Computed values

At the PBEsol level, beta-Si3N4 (P63/m) (+2% uniaxial strain along [0001], other dimensions held) shows a strain energy per atom of 6.664 meV per atom and an axial stress under uniaxial loading (tensile positive) of 10.13 GPa.

At the PBEsol level, PtNi3Si4 (Pm) (-2.4% biaxial strain in the (001) plane) shows an atomic volume of 12.3 Å^3/atom.

At the r2SCAN0 level, MgSnGe2O4 (I4mm) shows a computed band gap Eg of 2.51 eV.

According to r2SCAN, W5Ge3 (P63/mcm) (+2.25% biaxial strain in the (0001) plane) has a near-Fermi-level density of states (DOS, window half-width ≈ 0.4 eV) of 0.689 states/eV per atom.